Mn<sub>2</sub>LiSe<sub>4</sub> (I4<sub>1</sub>/amd, No. 141), neutral Li-on-Mn antisite, 28-atom supercell by GGA-PBE => average outward displacement of the defect's nearest neighbors 0.128 Å, maximum host-atom displacement 0.234 Å
Al<sub>2</sub>SeS (P-6m2, No. 187), neutral S monovacancy, 32-atom supercell by rev-vdW-DF2 => average outward displacement of the defect's nearest neighbors -0.148 Å, maximum host-atom displacement 0.149 Å
SiGe (Ama2, No. 40), neutral Ge monovacancy (next to 3 Ge and 1 Si), 32-atom supercell by r²SCAN => average outward displacement of the defect's nearest neighbors -0.265 Å, maximum host-atom displacement 0.354 Å
Mo<sub>4</sub>SeTe<sub>7</sub> (P3m1, No. 156), neutral Te monovacancy (site 6 of 7), 36-atom supercell by rev-vdW-DF2 (remark: doubtful) => average outward displacement of the defect's nearest neighbors 0.158 Å, maximum host-atom displacement 0.240 Å
Sn<sub>3</sub>Ge<sub>2</sub>SiN<sub>8</sub> (Pm, No. 6), neutral Sn-on-Ge antisite (site 1 of 2), 28-atom supercell by r²SCAN => average outward displacement of the defect's nearest neighbors 0.144 Å, maximum host-atom displacement 0.174 Å
HfWN2 (P3), neutral Hf vacancy (6-fold site), 36-atom cell by GGA-PBE => average outward displacement of the defect's nearest neighbors 0.056 Å, maximum host-atom displacement 0.162 Å
Al<sub>2</sub>GaSr<sub>2</sub>Ge (Pmm2, No. 25), neutral Ge monovacancy, 24-atom supercell by GGA-PBEsol => average outward displacement of the defect's nearest neighbors -0.118 Å, maximum host-atom displacement 0.153 Å
AlScSb<sub>2</sub> (R3m, No. 160), neutral Al monovacancy, 28-atom supercell by GGA-PBE => average outward displacement of the defect's nearest neighbors -0.103 Å, maximum host-atom displacement 0.638 Å
B<sub>5</sub>N<sub>3</sub>As<sub>2</sub> (R3m, No. 160), neutral N monovacancy (site 3 of 3), 40-atom supercell by GGA-PBEsol => average outward displacement of the defect's nearest neighbors -1.550 Å, maximum host-atom displacement 1.550 Å
Sn<sub>5</sub>SiGe<sub>6</sub> (P31m, No. 157), neutral Ge monovacancy (site 3 of 3), 36-atom supercell by GGA-PBE => average outward displacement of the defect's nearest neighbors -0.190 Å, maximum host-atom displacement 0.555 Å
SiC<sub>7</sub> (P-42m, No. 111), neutral Si monovacancy, (001)-oriented, in-plane biaxial strain of -1%, supercell size 32 atoms by GGA-PBE => average outward displacement of the defect's nearest neighbors -0.041 Å, maximum host-atom displacement 0.064 Å
SiGe<sub>2</sub>N<sub>4</sub> (P2<sub>1</sub>/m, No. 11), neutral Ge monovacancy (site 2 of 2), 28-atom supercell by GGA-PBEsol => average outward displacement of the defect's nearest neighbors 0.023 Å, maximum host-atom displacement 0.198 Å
rutile-type ruthenium oxide, neutral O monovacancy, 24-atom supercell by GGA-PBE => average outward displacement of the defect's nearest neighbors 0.012 Å, maximum host-atom displacement 0.056 Å
Sr2NiMoO6 (I4/m), neutral Sr vacancy, 40-atom cell by GGA-PBEsol => average outward displacement of the defect's nearest neighbors 0.053 Å, maximum host-atom displacement 0.170 Å
CdLu<sub>2</sub>S<sub>4</sub> thiospinel, neutral Cd-on-S antisite, 28-atom supercell by DFT-LDA => average outward displacement of the defect's nearest neighbors 0.232 Å, maximum host-atom displacement 0.490 Å
Bi<sub>3</sub>GaSc<sub>2</sub> (P-6m2, No. 187), neutral Bi monovacancy (7-fold site), 24-atom supercell by GGA-PBE => average outward displacement of the defect's nearest neighbors -0.022 Å, maximum host-atom displacement 0.352 Å